Calculated properties

HfO2 [Pca21], Ti on Hf's site, charge +1, spin 1/2, about C1 symmetry, nucleus: Hf with 7 O at 2.02 to 2.22 Å, 3.16 Å from the atom with the most spin / r2SCAN on HSE06 geometries (remark: a lower, rearranged state exists; the electron may be partly the host's own) / net spin within the atom's Voronoi cell: -0.005 electrons
HfZrO4 [Pc], S on O's site, polar orthorhombic phase, Hf and Zr in alternate (001) planes, charge -1, spin 1/2, on the O site with 1 Hf and 2 Zr at a mean 2.11 Å, about C1 symmetry, nucleus: Zr with 7 O at 2.01 to 2.34 Å, 3.83 Å from the atom with the most spin / PBEsol on HSE06 geometries / net spin within the atom's Voronoi cell: 0.037 electrons
zinc-blende InP, V$_{P}$-Se$_{P}$ complex, charge +1, spin 1/2, about C1 symmetry, nucleus: In with 2 P at 2.62 to 2.70 Å, 1 Se at 3.10 Å and 2 In at 3.14 to 3.29 Å, 3.14 Å from the atom with the most spin / HSE06 hybrid DFT (remark: this charge is never the stable one) / net spin within the atom's Voronoi cell: 0.135 electrons / s contribution to the site's PAW-sphere spin magnetisation: -0.013 electrons / p-projected spin magnetization within the atom's PAW sphere: 0.095 electrons / d-orbital spin population in the atom's PAW sphere: 0.018 electrons
4H-SiC [P63mc], Pt on Si's site, 4H polytype, charge -2, spin 1, on the hexagonal site of Si, about C3v symmetry, nucleus: Si with 4 C at 1.80 to 1.90 Å, 3.1 Å from the atom with the most spin, mean of 3 alike / PBEsol on HSE06 geometries (remark: the ground state is unsure; a mean over unlike nuclei or directions) / net spin within the atom's Voronoi cell: 0.014 electrons
diamond cubic Si [Fd-3m], Se on Si's site next to Sn on Si's site, charge +1, spin 1/2, about C3v symmetry, nucleus: Si with 4 Si at 2.35 to 2.36 Å, 5.81 Å from the atom with the most spin, mean of 3 alike / PBEsol on HSE06 geometries (remark: probably depends on the cell's size) / net spin within the atom's Voronoi cell: 0.005 electrons
tetragonal SrTiO$_3$ [I4/mcm, no. 140], Ni$_{Ti}$, charge -1, spin 1/2, about C1 symmetry, nucleus: Ti with 6 O at 1.84 to 2.04 Å, 3.88 Å from the atom with the most spin, mean of 2 alike / PBEsol on HSE06 geometries (remark: some of the distortion may be the host's own) / net spin within the atom's Voronoi cell: 0.020 electrons
corundum (Al$_2$O$_3$), Tc$_{Al}$, charge +1, spin 3/2, about C3 symmetry, nucleus: Tc with 6 O at 1.96 to 2.00 Å, part of the defect and with the most spin / PBEsol on HSE06 geometries / net spin within the atom's Voronoi cell: 2.222 electrons
hexagonal GaN, Mn$_{Ga}$-Ca$_{Ga}$ complex, charge -1, spin 2, about Cs symmetry, nucleus: Ga with 4 N at 1.91 to 1.97 Å, 3.22 Å from the atom with the most spin, mean of 2 alike / HSE06 hybrid DFT / net spin within the atom's Voronoi cell: 0.013 electrons / s contribution to the site's PAW-sphere spin magnetisation: 0.005 electrons / p-projected spin magnetization within the atom's PAW sphere: 0.010 electrons
monoclinic InGaZnO$_4$ [P2/m, no. 10], F$_{i}$-Li$_{Zn}$ complex, Ga and Zn ordered in rows, charge +1, spin 3/2, about C1 symmetry, nucleus: F with 1 Li at 1.87 Å, 1 Ga at 1.92 Å and 1 Zn at 1.99 Å, part of the defect, 2.32 Å from the atom with the most spin / r2SCAN on HSE06 geometries / net spin within the atom's Voronoi cell: 0.054 electrons
HfSiO4 [I41/amd], Ni on Hf's site, charge -1, spin 3/2, about Cs symmetry, nucleus: Si with 4 O at 1.62 Å, 2.82 Å from the atom with the most spin / PBEsol on HSE06 geometries / net spin within the atom's Voronoi cell: 0.002 electrons
zinc-blende Si$_{0.5}$Ge$_{0.5}$, Mn$_{Si}$, an ordered alloy, charge -1, spin 2, about Cs symmetry, nucleus: Si with 4 Ge at 2.37 to 2.41 Å, 3.95 Å from the atom with the most spin, mean of 2 alike / r2SCAN on HSE06 geometries (remark: may be spin-contaminated) / net spin within the atom's Voronoi cell: 0.014 electrons
diamond-cubic Ge, Co$_{i}$, at the measured lattice, charge +1, spin 1, about Td symmetry, nucleus: Ge with 4 Ge at 2.45 Å, 4.69 Å from the atom with the most spin, mean of 12 alike / PBEsol on HSE06 geometries / net spin within the atom's Voronoi cell: 0.011 electrons
rutile (TiO$_2$), Co$_{Ti}$, charge 0, spin 1/2, about C1 symmetry, nucleus: Ti with 6 O at 1.88 to 2.01 Å, 3.5 Å from the atom with the most spin / PBEsol on HSE06 geometries (remark: a lower, rearranged state exists) / net spin within the atom's Voronoi cell: 0.000 electrons
cubic diamond (C), O$_{C}$-B$_{C}$ complex, charge 0, spin 1/2, about Cs symmetry, nucleus: C with 4 C at 1.53 to 1.55 Å, 2.33 Å from the atom with the most spin / r2SCAN on HSE06 geometries / net spin within the atom's Voronoi cell: 0.037 electrons
zinc-blende GaAs [F$\bar{4}$3m, no. 216], W$_{Ga}$, charge +1, spin 1, about Td symmetry, nucleus: Ga with 4 As at 2.45 to 2.46 Å, 8.01 Å from the atom with the most spin, mean of 12 alike / DD-PBE0 on HSE06 geometries / net spin within the atom's Voronoi cell: 0.002 electrons
zinc-blende GaP [F-43m], Mg on Ga's site next to a vacancy of P, charge -3, spin 1/2, about Cs symmetry, nucleus: Ga with 3 P at 2.42 to 2.51 Å and 1 Mg at 2.95 Å, with the most spin, mean of 2 alike / DD-PBE0 on HSE06 geometries / net spin within the atom's Voronoi cell: 0.196 electrons
tetragonal ZrSiO$_4$ [I4$_1$/amd, no. 141], Y$_{Zr}$-P$_{Si}$ complex, charge +1, spin 1/2, about Cs symmetry, nucleus: Y with 8 O at 2.20 to 2.50 Å, part of the defect, 2.5 Å from the atom with the most spin / PBEsol on HSE06 geometries / net spin within the atom's Voronoi cell: -0.003 electrons
wurtzite AlN [P63mc], Hf on Al's site next to a vacancy of Al, charge -1, spin 1/2, about C1 symmetry, nucleus: Al with 4 N at 1.87 to 1.89 Å, 1.89 Å from the atom with the most spin / PBEsol on HSE06 geometries / net spin within the atom's Voronoi cell: 0.004 electrons
hexagonal La2O3 [P-3m1], N on O's site next to Y on La's site, charge 0, spin 1/2, on the O site with 6 La at a mean 2.73 Å, about Cs symmetry, nucleus: Y with 6 O at 2.24 to 2.73 Å and 1 N at 2.69 Å, part of the defect, 2.69 Å from the atom with the most spin / PBEsol on HSE06 geometries / net spin within the atom's Voronoi cell: -0.003 electrons
β-Si$_3$N$_4$ [P6$_3$/m, no. 176], Si$_{N}$-B$_{Si}$ complex, charge +1, spin 1/2, on the N site with 3 Si at a mean 1.73 Å, about C1 symmetry, nucleus: Si with 4 N at 1.71 to 1.86 Å, 2.83 Å from the atom with the most spin / HSE06 hybrid DFT / net spin within the atom's Voronoi cell: 0.008 electrons / s contribution to the site's PAW-sphere spin magnetisation: 0.002 electrons / p-projected spin magnetization within the atom's PAW sphere: 0.002 electrons / d-orbital spin population in the atom's PAW sphere: 0.001 electrons
cassiterite (SnO$_2$), Zn$_{Sn}$-N$_{O}$ complex, charge 0, spin 1/2, about C1 symmetry, nucleus: Sn with 5 O at 2.02 to 2.11 Å and 1 N at 2.16 Å, 2.16 Å from the atom with the most spin / PBEsol on HSE06 geometries / net spin within the atom's Voronoi cell: -0.003 electrons